Computed values

| compound | symmetry | system | method | remark | result |
|---|---|---|---|---|---|
| Ni₆BSn₂ | No. 225 | neutral missing Ni atom, relative to the pure elements, supercell of 36 atoms | optB86b-vdW | doubtful: it includes the strain energy of another functional's geometry | defect formation energy 0.88 eV |
| Ga₇As₅Sb₂ | No. 8 | neutral As-on-Ga antisite (site 2 of 7), relative to the pure elements, supercell of 42 atoms | DFT-HSE06 | doubtful: it includes the strain energy of another functional's geometry | defect formation energy 2.36 eV |
| Ba4Ni | Fdd2 | neutral O interstitial, 30-atom cell, Ni-rich | DFT-PBEsol | - | defect formation energy -3.90 eV |
| AgAlTe₂ | No. 31 | - | DFT (LDA) | - | electronic density of states near the Fermi level (within about 0.4 eV) 0.067 states/eV per atom |
| TiW₂ | No. 139 | (001) slab, 4.7 Å thick | r²SCAN+SOC | - | E_vac − E_F 3.71 eV |
| CoPt₉Ni₂ | No. 123 | Zn at the Ni position, 1 out of 8 | DFT-r2SCAN | - | a-axis length 3.860 Å; unit-cell parameter c 11.60 Å; average of the 12 shortest interatomic distances from the doping site 2.743 Å; lattice volume change on a per-atom basis 0.307 % |
| SrNi₂Ge₂ | No. 139 | (101) slab, 3.8 Å thick | DFT-HSE06 | doubtful: it includes the strain energy of another functional's geometry | surface formation energy 0.99 J m-2 |
| Al₂Se₅ | No. 12 | - | PET-OMAD-S+D3(BJ) (machine-learned potential) | without LO-TO splitting | top zone-centre optical mode 446 cm⁻¹ |
| CsAuZnTe₂ | No. 67 | - | DFT-HSE06 | - | formation enthalpy -0.72 eV atom⁻¹ |
| HfNi2Si3 | C2/m | - | DFT-r2SCAN | - | a-axis length 5.322 Å; unit-cell parameter b 5.322 Å; unit-cell parameter c 11.95 Å |
| K₄Au₇Ge₂ | No. 166 | Si at the Ge position, 1 out of 4 | BLYP | - | electronic density of states near the Fermi level (within about 0.4 eV) 0.234 states/eV per atom |
| Ti3Pt3GeSi2 | Imm2 | V substituting for Ti (site 1 of 2), 1 in 12 | DFT-r2SCAN | - | net spin magnetic moment per cell 1 Bohr magnetons; largest on-site spin moment 1.244 Bohr magnetons |